Calculations on In3Sn (space group #8) with DFT (PBE) (remark: doubtful: it includes the strain energy of another functional's geometry) yield a formation energy per atom of 0.10 eV/atom.
Calculations on Ag substituting for Ni in PtNi2 (space group P-3m1) (under -3% of biaxial strain in the (0001) plane ({111} on the underlying cubic axes), 12.5% Ag) with DFT (PBEsol) yield a lattice constant a of 2.550 Å, a unit cell dimension c of 6.455 Å, an average nearest-neighbor distance at the 12-coordinate dopant site of 2.599 Å and an atomic volume change ΔΩ/Ω_0 of 2.609 %.
Calculations on C2Si5Sn (space group #8) with r2SCAN meta-GGA yield a density of 3.861 g cm⁻³, a nearest-neighbor distance averaged over all atoms of 2.043 Å, a lattice constant a of 15.14 Å, a b-axis lattice constant of 3.036 Å, a unit cell dimension c of 5.326 Å and a β (conventional cell) of 95.81 deg.
With DFT (PBE), we obtain for In substituting for Cd in CdZnO2 (space group P3m1) (1 in 9) a substitution energy E_sub of -1.09 eV.